| Compound | Symmetry | Case | observed | Method | Remark | Result |
|---|---|---|---|---|---|---|
| Cu (copper) | - | (110) biaxial strain, ε = +0.5% | unstrained Cu (Fm-3m): electron–phonon coupling constant = 0.08 (femtosecond pump-probe reflectivity) | PBEsol | - | e-ph coupling constant 0.121; electron MFP at 300 K 40.54 nm |
| Al$_2$Rh$_3$Fe | P4/mmm, No. 123 | - | - | LDA | - | atomic volume 13 Å³ per atom |
| Li$_6$KPO$_6$ | R$\bar{3}$m, No. 166 | - | - | r²SCAN | - | E$_f$ -2.1 eV per atom |
| PtAl | Pmmn | - | - | HSE06 | without LO-TO splitting | maximum zone-center phonon frequency (no LO-TO splitting) 337 1/cm |
| AgY$_2$Cd | P4/mmm, No. 123 | - | - | PET-MAD-S 1.6 (machine-learned potential) | - | atomic volume 25 Å³ per atom |
| SrAl2TiO6 | R-3 | - | - | WC | doubtful: it includes the strain energy of another functional's geometry | E$_f$ -3.1 eV per atom |
| LaRuGeN | P4/nmm | - | - | r²SCAN | - | E$_f$ -0.9 eV per atom |
| Pt$_3$Si$_2$ | R$\bar{3}$m, No. 166 | cell parameters taken from Co$_3$Si$_2$ | - | PBEsol | - | calculated energy band gap 0.0 eV |
| Ba3SrTa2O9 | P-3m1 | +1.2% biaxial strain in the (10-10) plane | - | HSE06 | - | frequency of the lowest Γ-point optical mode (negative values denote imaginary frequencies) -88.90 1/cm |
| BeCd$_3$SeTe$_3$ | Pmm2, No. 25 | - | - | r²SCAN | - | reciprocal of the direction-averaged inverse hole effective mass 0.256 m0 |
| Zn$_3$Cd$_2$S$_2$Se$_3$ | Imm2, No. 44 | -2.25% uniaxial strain parallel to [010] | - | r²SCAN | - | atomic volume 23 Å³ per atom |
| SrPt2B2N | I4/mmm | at 5 GPa | - | PBEsol | - | D(E) averaged from about 0.2 eV below to about 0.2 eV above E$_F$ 0.258 states/eV per atom |